Simulation summary

BaSrGa (I4mm)
functional: r²SCAN+rVV10
real relative permittivity (n² − k²) at 633 nm: -5.7
imaginary relative permittivity (2nk) at 633 nm: 11